Simulation summary

With RPBE, we obtain for N diffusion along the coincidence interface of Rh(111) with Ta-terminated WC-type TaN(0001) (coincidence-site match of 16:13 surface cells, θ = 13.9°, TaN strain 1.5%, 1.5%) (remark: the same calculation in r2SCAN missed its lab check; an idealized interface) a barrier to interstitial diffusion of N along [-101] of 1.86 eV and a barrier to interstitial diffusion of N along [1-21] of 1.86 eV.
With r²SCAN, we obtain for N diffusion along the coincidence interface of Ru(0001) with Si-terminated 3C-SiC(111) (coincidence-site match of 4:3 surface cells, θ = 30°, SiC strain 1.4%, 1.4%) (remark: this method missed its lab check; an idealized interface) a barrier to interstitial diffusion of N along [2-1-10] of 1.87 eV and a barrier to interstitial diffusion of N along [01-10] of 1.87 eV.
With PBEsol, we obtain for N diffusion along the coincidence interface of Cu(111) with N-terminated TiN(111) (matched at 4:3 surface cells, rotated by 30°, TiN strained by -2.4% and -2.4%) (remark: the same calculation in r2SCAN missed its lab check; an idealized interface) a barrier to interstitial diffusion of N along [-101] of 1.03 eV and a barrier to interstitial diffusion of N along [1-21] of 1.03 eV.